First-principles data

MgV2S5O (space group Cm) by PBEsol => reciprocal of the direction-averaged inverse hole effective mass 0.929 m₀, modulus of rigidity (Hill average) 11.08 GPa, E_Hill 29.92 GPa, highest Γ-point phonon frequency of the simulation cell 572.0 cm-1, isotropic Poisson ratio (VRH) 0.350, longitudinal sound velocity v_l (polycrystalline) 4.044 km s⁻¹
RbKAgP (space group P21/m) by r2SCAN+rVV10 (remark: doubtful) => reciprocal of the direction-averaged inverse hole effective mass 2.345 m₀